Calculated properties

Task: estimate the GGA-PBEsol result for orthorhombic PbCl₂.
Answer: Debye temperature ΘD from the average sound velocity 148.0 K
Experiment gives it a Debye temperature of 148.7 K (orthorhombic, 298 K, from elastic constants, from Hill average velocities, Brillouin scattering elastic constants).